Computed values

Ir7Fe5 in Cmmm, (061) face
functional: r2SCAN
γ_surf: 2.36 J/m2

Mn2Fe5GaN8 in I-4m2, (112) surface
functional: r2SCAN
γ_surf: 1.62 J/m2

Al3O3N in R-3m, (11-23) face
functional: r2SCAN
remark: may be polar
γ_surf: 2.49 J/m2

InZnSc in F-43m, (111) face
functional: r2SCAN
γ_surf: 1.14 J/m2